Simulation summary

PBEsol + Kubo-Greenwood predicts that fluorine atoms randomly occupying tungsten lattice sites in tungsten (No. 229) (3.0 per 100 lattice sites, atoms at rest, averaged over directions) (remark: spin-orbit coupling, which is left out, would probably raise it; many defects may have changed form on relaxing) has an electrical resistivity in the T → 0 limit of 40.1 μΩ-cm and a residual electrical resistivity normalized by defect concentration of 13 μΩ cm per % of sites.